Calculated properties

## CaYPd2 [P4/mmm]
r2SCAN results
field gradient Vzz (Ca): -0.40 ×10²¹ V/m²
field gradient's asymmetry (Ca): 0.00
quadrupole coupling size (Ca): 0.393 MHz
highest NQR line (Ca): 0.084 MHz
field gradient Vzz (Y): 1.65 ×10²¹ V/m²
field gradient's asymmetry (Y): 0.00

## Sc(ClO4)2(OH)·H2O [P2_1/c]
r2SCAN+rVV10 results
field gradient Vzz (Sc): -1.14 ×10²¹ V/m²
field gradient's asymmetry (Sc): 0.51
quadrupole coupling size (Sc): 6.09 MHz
highest NQR line (Sc): 1.27 MHz

## Ca3AgAl3Si2 [P-62m]
r2SCAN results
field gradient Vzz (Ca): -0.55 ×10²¹ V/m²
field gradient's asymmetry (Ca): 0.82
quadrupole coupling size (Ca): 0.541 MHz
highest NQR line (Ca): 0.107 MHz
field gradient Vzz (Al): -1.22 ×10²¹ V/m²
field gradient's asymmetry (Al): 0.17

## Ra2SnTe2S2 [P2_1/m]
r2SCAN+rVV10 results
field gradient Vzz (Sn): -1.87 ×10²¹ V/m²
field gradient's asymmetry (Sn): 0.68
field gradient Vzz (S): 12.0 ×10²¹ V/m²
field gradient's asymmetry (S): 0.09
quadrupole coupling size (S): 20.1 MHz
highest NQR line (S): 10.1 MHz

## Ba2MnP2 [Ibam]
r2SCAN+rVV10 results
field gradient Vzz (Ba): -5.46 ×10²¹ V/m²
field gradient's asymmetry (Ba): 0.11
quadrupole coupling size (Ba): 31.1 MHz
highest NQR line (Ba): 15.6 MHz
field gradient Vzz (Mn): -1.16 ×10²¹ V/m²
field gradient's asymmetry (Mn): 0.32

## Cu2ZnO4 [Pbcm]
r2SCAN results
field gradient Vzz (Cu): -12.9 ×10²¹ V/m²
field gradient's asymmetry (Cu): 0.08
quadrupole coupling size (Cu): 68.8 MHz
highest NQR line (Cu): 34.4 MHz
field gradient Vzz (Zn): -3.52 ×10²¹ V/m²
field gradient's asymmetry (Zn): 0.94

## AuSbSe3 [C2/m]
r2SCAN+rVV10 results
field gradient Vzz (Sb): -13.7 ×10²¹ V/m²
field gradient's asymmetry (Sb): 0.64
quadrupole coupling size (Sb): 180 MHz
highest NQR line (Sb): 50.5 MHz

## TiTaMoGa [P4mm]
r2SCAN results
field gradient Vzz (Ga): -3.42 ×10²¹ V/m²
field gradient's asymmetry (Ga): 0.00
quadrupole coupling size (Ga): 14.1 MHz
highest NQR line (Ga): 7.07 MHz

## Ba2NbS4 [I4/mmm]
r2SCAN+rVV10 results
field gradient Vzz (Ba): -2.72 ×10²¹ V/m²
field gradient's asymmetry (Ba): 0.00
quadrupole coupling size (Ba): 15.5 MHz
highest NQR line (Ba): 7.77 MHz
field gradient Vzz (Nb): 2.18 ×10²¹ V/m²
field gradient's asymmetry (Nb): 0.00

## CrP4O12 [C2/c]
r2SCAN+U results
field gradient Vzz (Cr): -6.00 ×10²¹ V/m²
field gradient's asymmetry (Cr): 0.57
quadrupole coupling size (Cr): 21.7 MHz
highest NQR line (Cr): 11.4 MHz

## Y2CoNiC [P4/mmm]
r2SCAN results
field gradient Vzz (Y): -16.7 ×10²¹ V/m²
field gradient's asymmetry (Y): 0.12
field gradient Vzz (Co): -8.75 ×10²¹ V/m²
field gradient's asymmetry (Co): 0.00
quadrupole coupling size (Co): 88.9 MHz
highest NQR line (Co): 19.0 MHz

## IrAl6Ge2 [P-62m]
r2SCAN results
field gradient Vzz (Ge): 3.84 ×10²¹ V/m²
field gradient's asymmetry (Ge): 0.00
quadrupole coupling size (Ge): 18.2 MHz
highest NQR line (Ge): 3.03 MHz

## CsCaUBr6 [P-31c]
r2SCAN+U results
field gradient Vzz (Cs): -1.97 ×10²¹ V/m²
field gradient's asymmetry (Cs): 0.00
quadrupole coupling size (Cs): 0.164 MHz
highest NQR line (Cs): 0.035 MHz
field gradient Vzz (Ca): -0.111 ×10²¹ V/m²
field gradient's asymmetry (Ca): 0.00

## trigonal potassium lithium sulphate
r2SCAN results
field gradient Vzz (K): -1.50 ×10²¹ V/m²
field gradient's asymmetry (K): 0.00
quadrupole coupling size (K): 2.19 MHz
highest NQR line (K): 1.10 MHz
field gradient Vzz (Li): 0.053 ×10²¹ V/m²
field gradient's asymmetry (Li): 0.00

## Ag2SnTe3 [Fdd2]
r2SCAN+rVV10 results
field gradient Vzz (Sn): -9.44 ×10²¹ V/m²
field gradient's asymmetry (Sn): 0.70

## YMg4Pt15 [P4/mmm]
r2SCAN results
field gradient Vzz (Y): -0.30 ×10²¹ V/m²
field gradient's asymmetry (Y): 0.00